Computed values

ScS (scandium monosulphide) [P6<sub>3</sub>/mmc, no. 194] by rev-vdW-DF2 -> density of states within about 0.2 eV of the Fermi level 0.596 states/eV per atom, mean Fermi velocity 3.993 10⁵ m/s
B2 NiMn [Pm-3m], +1% biaxial strain in the (001) plane, other dimensions held by r2SCAN -> density of states within about 0.2 eV of the Fermi level 0.507 states/eV per atom, mean Fermi velocity 4.279 10⁵ m/s, spin polarisation near the Fermi level -36.63 %, largest spin moment on one atom 3.910 μB, orbital moment of the most magnetic element 0.002 μB, energy relative to the unstrained cell 2.485 meV/atom